Simulation summary

Formula & Case & Theory & Remark & Result \\
\hline
AlAs & V_Al, defects of charge -3, ignoring scattering from mobile carriers & PBEsol (partly with r2SCAN force constants) + T-matrix and Boltzmann transport & the same calculation in r2SCAN missed its lab check on dopants that give free carriers; the defect's scattering is probably a little low; the change in the bonds probably reaches beyond the atoms calculated; a lower structure may have been missed; this charge state may not be the stable one & lattice thermal conductivity at 300 K (1e17 defects/cm³) 70.2 W/(m K); lattice thermal conductivity at 300 K (1e18 defects/cm³) 67.4 W/(m K); lattice thermal conductivity at 300 K (1e19 defects/cm³) 51.8 W/(m K); lattice thermal conductivity at 300 K (1e20 defects/cm³) 23.7 W/(m K); lattice thermal conductivity at 300 K (1e21 defects/cm³) 8.07 W/(m K) \\
amorphous phase of In-Ga-Zn-O with 2:3:1 cation stoichiometry & metal atom (of those within 4 Å) whose 1s level changes most at an O vacancy (charge +2) & LAK ΔSCF on r2SCAN geometries & not checked against measurements; a learned potential made the glass; some sites include a lasting rearrangement of the glass & scatter (1σ) of the core-level Ga 2p binding-energy shift (over 6 sites where that is Ga) 0.36 eV \\
h-BN & silicon on the boron site ($\mathrm{Si_{B}}$), at the experimental lattice parameters, charge state +1 & r2SCAN & such values missed their lab check & initial-state N 1s binding-energy shift from the perfect crystal (mean over 3 atoms 1.7 Å from the defect's centre) 0.87 eV; initial-state N 1s binding-energy shift from the perfect crystal (one atom 2.0 Å from the defect's centre) 2.75 eV; initial-state N 1s binding-energy shift from the perfect crystal (mean over 2 atoms 3.0 Å from the defect's centre) 0.92 eV; initial-state N 1s binding-energy shift from the perfect crystal (mean over 4 atoms 3.5 Å from the defect's centre) 1.08 eV \\
gas-phase ion-pair formation e⁻ + Mg(vinyl)2 → Mg(vinyl)⁺ + C2H3⁻ + e⁻ & - & B2GP-PLYP-D3(BJ)//ωB97X-D3(BJ) & not checked against measurements & thermochemical threshold energy at 0 K 9.12 eV \\
oxygen-doped wurtzite AlN (6.25% of the anion sites) with 2.08% compensating cation vacancies & stress: 0, cell: Al$_{47}$N$_{45}$O$_3$, polarization reversal path: lowest found without constraints, formula units switched: 48 & PBEsol & not checked against measurements & switching barrier 80.8 meV per formula unit \\
CH$_3$C(CH)CH$_3$ on the (10-11) surface of ruthenium & - & RPBE//rev-vdW-DF2 & the same calculation in rev-vdW-DF2 missed its lab check & formation energy (against CH4(g) and H2(g)) 3.51 eV \\
R3m phase of InGaZnO$_4$ with titanium impurities occupying 6.25% of the zinc lattice sites (7.7×10²⁰ per cm³) & Ga/Zn layer-ordered crystal, periodic neutral dopants, pristine r2SCAN cell, no SOC & LAK on r2SCAN geometries & not checked against measurements & dopant scattering potential for electrons (rms matrix element times cell volume, between states 0.60 Å⁻¹ apart and 1.09 eV from the band edge) 14 eV Å³ \\
SiHN(C(CH$_3$)(NCH$_3$))(CH$_3$)* → Me-amd* + SiH* on the Ir(111) surface & Me-amd: N,N'-dimethylacetamidinate & optB88-vdW//rev-vdW-DF2 & the same calculation in rev-vdW-DF2 missed its lab check & activation barrier from the adsorbed reactant 0.23 eV \\
the gas-phase ion-pair formation e⁻ + RhO(OH) → RhO⁺ + OH⁻ + e⁻ & - & PBE0-D3(BJ)//ωB97X-D3(BJ) & not checked against measurements & thermochemical threshold energy at 0 K 10.19 eV \\
the gas-phase dissociation AlMeBr → AlBr + CH3 & - & PBE0-D3(BJ)//ωB97X-D3(BJ) & not checked against measurements & bond dissociation energy at 0 K 1.58 eV \\
amorphous InGaZnO4 (cooled at 270 K/ps) & H atom (of a hydroxyl; nearest O at 0.982 and 1.71 Å; its O has Ga at 1.85 Å (which has 4 O), Ga at 1.99 Å (5 O)) at interstitial H (charge +1; as a hydroxyl; nearest metals Ga at 2.3 Å, Zn at 2.5 Å, Zn at 2.6 Å, Ga at 2.6 Å and Zn at 2.8 Å) & LAK on r2SCAN geometries & such values missed their lab check, which had only other elements; a learned potential made the glass; includes a lasting rearrangement of the glass & quadrupole coupling C_Q of ²H 0.231 MHz; field-gradient asymmetry η 0.13 \\
vacant N site near the boundary between Al$_2$O$_3$ and GaN(0001) & interface 2: N-polar GaN(000-1) against Al$_2$O$_3$, site 6.1 Å into GaN with 4 Ga neighbours & HISS & one site in one model; the same calculation in HSE06 missed its lab check & transition level above valence band of GaN (+1/0) 3.55 eV; transition level above valence band of GaN (0/-1) 3.61 eV \\